Calculated properties

crystal, symmetry, functional, electronic density of states at the Fermi level N(E_F) [per eV per atom]
IrMnTi2, #123, r²SCAN, 0.20
Ni6Sb, #166, r²SCAN, 0.83
AsC2InSc4, #187, r²SCAN, 0.33
Al8Ca3Cu3, #12, r²SCAN, 0.32